DFT results

According to rev-vdW-DF2, acac/Cu(111) (0.9 nm² cell, acac: acetylacetonate) has a surface work function at 4.4 adsorbates/nm² of 3.51 eV, an average Bader charge per adsorbate at a coverage of 4.4 nm⁻² of -0.68 e, a surface work function at 5.5 adsorbates/nm² of 4.73 eV and an average Bader charge per adsorbate at a coverage of 5.5 nm⁻² of -0.59 e.
According to RPA@PBEsol//r²SCAN+rVV10, AlCl3 on O-capped TiN(111), one full O layer on the next layer's N sites (not dissociated, surface concentration 1.08E14 cm-2) (remark: not checked against measurements; an idealized termination; counts from the monomer, though the vapour can be largely dimers; a bond of the surface opens) has an E_ads (negative for stable adsorption) of -1.32 eV.
According to HSE06 hybrid DFT, a vacancy complexed with the F interstitial in silicon (most stable configuration of each charge state) (remark: the spin is unsure) has a variation in defect formation energy with Fermi level at the top of the valence band, charge state -1, isotropic volume change of -1.5% of -21 meV, a variation in defect formation energy with Fermi level at the top of the valence band, charge state -1, isotropic volume change of +1.5% of 3 meV, a strain-induced change in formation energy of the defect in charge state -1 with the Fermi level at the valence band maximum, most favourable orientation, (001) biaxial strain of +2% of -247 meV, a change in defect formation energy at -1% strain under uniaxial stress along [110] for charge state -1, most favorable orientation, Fermi level at the VBM of -136 meV and a change in defect formation energy at +1% strain under uniaxial stress along [110] for charge state -1, most favorable orientation, Fermi level at the VBM of -80 meV.
At the ωB97M-V/SMD//B3LYP-D4 level, hydrolysis of the Si–N bond in the silicon nitride cluster model Si(NH2)2F-NHSiH3 by water in aqueous solution (1 further explicit water, in pure water, an alternative to the lowest path found, associative path) (remark: this method missed its lab check; ωB97M-V's Si-N barriers are far below those from measured etch rates) shows a ΔG‡(25 °C, largest rise from reactants or any earlier minimum) of 75.1 kJ/mol.
At the DFT-LDA level, Zr-doped wurtzite Al0.75Sc0.25N with Zr on 6.25% of cation sites and charge-compensating vacancies on 2.08% of cation sites ((0001) film, in-plane biaxial strain -3%, a single quasi-random Al32Sc12Zr3N48 configuration) (remark: the same calculation in HSE06 missed its lab check) shows a theoretical electronic band gap (counting any defect levels) of 2.31 eV.
At the ωB97M-V//r²SCAN+rVV10 level, Sr(C5Me5)2 adsorbed on α-cristobalite SiO2(101) with 4.9 single silanols per nm² (coverage 0.61 per nm², reacted: split into SrC10H15 (on O) and C10H16 (with H from the surface, unbound), 5 Sr-C bonds opened) (remark: the same calculation in r2SCAN+rVV10 missed its lab check; other products may be lower) shows an energy of reactive adsorption from the gas phase, negative for exothermic adsorption of -2.52 eV.
According to ωB97M-V//PBE0-D3(BJ), the gas-phase reaction Li(Me-amd) → Li + Me-amd (Me-amd: N,N'-dimethylacetamidinato) (remark: not checked against measurements) has a BDE at 298 K of 371.5 kJ/mol, a G(products) − G(reactants) at 298 K and 1 bar of 334 kJ/mol, a G(products) − G(reactants) at 500 K and 1 bar of 308 kJ/mol and a G(products) − G(reactants) at 700 K and 1 bar of 282 kJ/mol.
According to transition-state theory on rev-vdW-DF2//r²SCAN+rVV10, the reaction MoOCl4 → MoOCl3* + Cl* at a full inhibitor layer of acetylacetone (enol) (bound by Hacac → C5H7O2* + ½ H2; 3.3 per nm²) on Mo(110) (clean surface) (A = 1.54 nm², P = 10 Pa) (remark: not checked against measurements; a product has no bond to the surface, and might desorb; an unconfirmed saddle; each molecule is taken to wait as the bound ion; with estimated vibrations) has a log10 of the back-reaction rate constant in s⁻¹ at 400 °C of 7.4.
At the transition-state theory on r²SCAN+rVV10 (no better than guessing on published processes) level, the initial uptake of (2,4-dimethylpentadienyl)(ethylcyclopentadienyl)ruthenium with no inhibitor on bare TiN(100) surface versus an amorphous SiO2 surface with 4.1 OH per nm² (precursor supplied at 10 Pa) (remark: this method missed its lab check on sticking probabilities; first steps on ideal surfaces, not a film's selectivity; one patch of a glass that a learned potential made; the limits are for a further step that takes 1 s or no time; the slab has a lower form; this approach missed its lab check on selectivity; uptake on SiO2 is rough; uptake on TiN(100) may be too high) shows a lower limit of lg(r_TiN(100)/r_SiO2) at 150 °C of -6.9, a lower limit of lg(r_TiN(100)/r_SiO2) at 250 °C of 0.0, a lower limit of lg(r_TiN(100)/r_SiO2) at 350 °C of -2.7, a log10 of the TiN(100)/SiO2 uptake rate ratio, upper limit, at 150 °C of 3.4, a log10 of the TiN(100)/SiO2 uptake rate ratio, upper limit, at 250 °C of 2.6 and a log10 of the TiN(100)/SiO2 uptake rate ratio, upper limit, at 350 °C of 1.1.
According to PBE0-D3(BJ)//ωB97X-D3(BJ), the gas-phase dissociative electron attachment e⁻ + MgCpBr → MgCp + Br⁻ (remark: not checked against measurements) has a thermochemical threshold Eth(0 K) of 0.93 eV.
At the r²SCAN ΔSCF on HSE06 geometries level, a Si atom (bonded to 2 O at 1.61 to 1.63 Å and 2 Si at 2.40 to 2.45 Å; 1.7 Å from the defect's centre; 1.3 Å into the Si from the interface) at a regular Si-Si bond with added S (charge 0; 1.6 Å into the Si from the interface) in a stack of Si(001)–SiO2 interface model 2 (remark: atoms' shifts narrowly missed their lab check; one small model of the interface; the passivant doesn't stay bonded at the defect; the named bond stays whole, and another breaks; the frozen core made Si's shifts 12% too large in test molecules) shows a Si 2p chemical shift relative to the same atom in the absence of the defect of -0.02 eV.
According to HSE06 hybrid DFT, substitutional O on the P site in gallium phosphide (charge state +1) has an on-site IFC of O (softest axis) of 4.4 eV/Å², an on-site force constant of O along the intermediate principal axis of 10.9 eV/Å² and a maximum principal value of the onsite force-constant tensor Φii of the oxygen atom of 10.9 eV/Å².